Computed values

compound & case & theory & remark & binding energy (positive if bound) relative to a free H atom and a free F atom (charge +2 before and after) [eV] & binding energy (positive if bound) relative to a free H atom and a free F atom (Fermi level at the VBM of amorphous InGa3Zn2O8) [eV] & binding energy (positive if bound) relative to a free H atom and a free F atom (Fermi level at mid-gap of amorphous InGa3Zn2O8) [eV] & binding energy (positive if bound) relative to a free H atom and a free F atom (Fermi level at the CBM of amorphous InGa3Zn2O8) [eV] \\
\hline
O vacancy with extra H and F, near the a-HfO₂/a-InGa₃Zn₂O₈ interface & d_int = 0.2 Å (in a-HfO₂, from interface #1) & HISS & one site in one model; includes a wider rearrangement of the stack; a lower structure may be missing; not checked against measurements & 7.48 & 7.48 & 7.48 & 7.48 \\